Task: estimate the r²SCAN ΔSCF on r²SCAN+rVV10 geometries result for a surface Co atom (bonded to 9 Co, and to 2 F of the adsorbate; 0.1 Å above the adsorbate-free surface's top heavy atom) beside reacted ClF3 (split into Cl (on Co) and 3 × F (on Co)) on pristine Co(0001) (adsorbate coverage of 1.19 per nm²) (remark: its lab check passed, but had no case like this; other products may be lower; about the mean of a spin-split line).
Answer: Co 2p3/2 BE shift from the substrate signal -0.02 eV, Co 2p3/2 CLS in the initial-state approximation, relative to the substrate peak -0.16 eV and screening component of the substrate-referenced cobalt 2p3/2 binding-energy shift 0.14 eV

Q: What does RPBE ΔSCF on r²SCAN+rVV10 geometries give for a surface Co atom (bonded to 7 Si, and to Cl of the adsorbate; 0.5 Å below the adsorbate-free surface's top heavy atom) beside reacted GeCl4 (split into Cl3Ge (on Co and Si) and Cl (on Co and Si)) on (111)-oriented CoSi<sub>2</sub> with a bare surface ending in the atomic planes Si, Co, Si (adsorbate coverage of 0.91 per nm²) (remark: its lab check passed, but had no case like this; other products may be lower)?
A: The Co 2p3/2 BE shift from the substrate signal is -0.24 eV.